compound & symmetry & case & method & remark & result \\
\hline
19H-SiC & P3m1, no. 156 & +0.75% biaxial strain parallel to (11-20) & DFT-r2SCAN & - & energy relative to the unstrained cell 2.024 meV/atom; mean in-plane stress, positive in tension 4.247 GPa \\
In3GaPAs3 & Pmm2 & -1.5% uniaxial strain along [100] & LAK & - & energy relative to the unstrained cell 1.871 meV/atom; uniaxial stress, positive in tension -1.386 GPa \\
ZrTi3O8 & P-4m2 & +2.4% biaxial strain in the (001) plane & rigid-ion Morse (force field) & - & energy relative to the unstrained cell 14.48 meV/atom; mean in-plane stress, positive in tension 7.717 GPa \\
hafnium titanium nitride (Hf3TiN4) & Pm-3m, no. 221 & -1.2% [111] uniaxial strain & CHGNet 0.3.0 (machine-learned potential) & - & energy relative to the unstrained cell 0.592 meV/atom; uniaxial stress, positive in tension -1.406 GPa \\
Ta4CN & P312, no. 149 & (11-20) plane strained biaxially by +1.6%, remaining dimensions unchanged & PET-MAD-S 1.6 (machine-learned potential) & - & energy relative to the unstrained cell 12.29 meV/atom; mean in-plane stress, positive in tension 8.935 GPa \\
PbWS2Se2 & P2/m & -0.8% uniaxial strain along [001] & rev-vdW-DF2 & - & energy relative to the unstrained cell 0.289 meV/atom; uniaxial stress, positive in tension -0.583 GPa \\
CoNiSi4 & R-3m & +2% biaxial strain in the (10-10) plane & CHGNet 0.3.0 (machine-learned potential) & - & energy relative to the unstrained cell 2.625 meV/atom; mean in-plane stress, positive in tension 2.297 GPa \\
barium zirconium titanium oxide (Ba2ZrTiO6) & P4mm, no. 99 & -2% biaxial strain parallel to (110) & DFT-PBEsol & - & energy relative to the unstrained cell 10.78 meV/atom; mean in-plane stress, positive in tension -6.609 GPa \\
scandium aluminum nitride (Sc5AlN6) & C2/m, no. 12 & +1% biaxial strain parallel to (001) & SevenNet-0 (machine-learned potential) & - & energy relative to the unstrained cell 2.521 meV/atom; mean in-plane stress, positive in tension 3.559 GPa \\
SnSi3C4 & P-43m, no. 215 & -2.4% [111] uniaxial strain & MACE-MPA-0 (machine-learned potential) & - & energy relative to the unstrained cell 7.455 meV/atom; uniaxial stress, positive in tension -8.515 GPa \\
hcp Ni & P63/mmc, no. 194 & -0.8% biaxial strain parallel to (11-20) & ADP (force field) & - & energy relative to the unstrained cell 1.194 meV/atom; mean in-plane stress, positive in tension -2.170 GPa \\
Mo3CrS4Se4 & P3m1 & -1.6% uniaxial strain along [11-20] & rVV10 & - & energy relative to the unstrained cell 2.751 meV/atom; uniaxial stress, positive in tension -2.826 GPa \\
Sb6SeTe8 & Cm, no. 8 & sheared by +2.4% between the [010] and [001] axes & PBE+D3(BJ) & - & energy relative to the unstrained cell 2.396 meV/atom; shear stress 1.022 GPa \\
CsCl-type RuAl & - & (111) plane strained biaxially by +2%, remaining dimensions unchanged & CHGNet 0.3.0 (machine-learned potential) & - & energy relative to the unstrained cell 13.47 meV/atom; mean in-plane stress, positive in tension 7.744 GPa \\
lanthanum aluminum oxide (LaAlO3) & Imma, no. 74 & +2.4% biaxial strain parallel to (001) & DFT-PBE & - & energy relative to the unstrained cell 14.56 meV/atom; mean in-plane stress, positive in tension 8.381 GPa \\
Zr5CuPb3 & P63/mcm & +1% biaxial strain in the (10-10) plane, other dimensions held & EAM (force field) & - & energy relative to the unstrained cell 2.616 meV/atom; mean in-plane stress, positive in tension 1.512 GPa \\
antifluorite Na2Se & Fm-3m & -1% biaxial strain in the (110) plane & PET-OMat-S (machine-learned potential) & - & energy relative to the unstrained cell 0.704 meV/atom; mean in-plane stress, positive in tension -0.432 GPa \\
Mg2SSe & P-4m2, no. 115 & -2% biaxial strain parallel to (001) & DFT-PBEsol & - & energy relative to the unstrained cell 2.833 meV/atom; mean in-plane stress, positive in tension -0.962 GPa \\
Hf3Ru3As2P & P-6 & +3% biaxial strain in the (11-20) plane & PET-MAD-S 1.6 (machine-learned potential) & - & energy relative to the unstrained cell 27.57 meV/atom; mean in-plane stress, positive in tension 9.010 GPa \\
SrCaPbTiO6 & I-4 & -0.75% biaxial strain in the (001) plane & DFT-PBE & doubtful: it includes the strain energy of another functional's geometry & energy relative to the unstrained cell 5.751 meV/atom \\
Sn3SiO8 & Cmmm, no. 65 & +3% [001] uniaxial strain & SevenNet-0 (machine-learned potential) & - & energy relative to the unstrained cell 9.032 meV/atom; uniaxial stress, positive in tension 8.371 GPa \\
silver bismuth chloride (AgBiCl4) & - & sheet, +2% uniaxial strain along the shortest lattice vector & DFT-PBEsol & - & energy relative to the unstrained cell 1.250 meV/atom; uniaxial stress, positive in tension 0.475 N/m \\
NiAs-type BaO & P63/mmc & -1.6% uniaxial strain along [1-100] & SevenNet-l3i5+D3(BJ) (machine-learned potential) & - & energy relative to the unstrained cell 1.327 meV/atom; uniaxial stress, positive in tension -1.260 GPa \\
ZnSiPAs & R3m, no. 160 & -1% biaxial strain parallel to (0001) & SevenNet-l3i5 (machine-learned potential) & - & energy relative to the unstrained cell 1.307 meV/atom; mean in-plane stress, positive in tension -1.009 GPa \\